## hexagonal gallium mononitride, H interstitial paired with O at the N position, total spin moment of 0 μB in the +2 charge state and 1 μB in the +1 charge state, with a metastable structure in the +2 charge state
hybrid DFT (HSE06) results
remark: one charge is never the lowest (negative U); the pair isn't bound at some charges; such barriers missed their lab check, and real ones can be far lower
classical capture barrier from the configuration-coordinate curves (hole capture at charge +1): 1.17 eV

## m-hafnium(IV) oxide, Ti at the Hf position paired with Mg at the Hf position, total magnetic moment 1 μB for q = -1 and 0 μB for q = -2
DFT (r2SCAN) results
remark: one charge is never the lowest (negative U); such barriers missed their lab check, and real ones can be far lower
classical capture barrier from the configuration-coordinate curves (electron capture at charge -1): 1.80 eV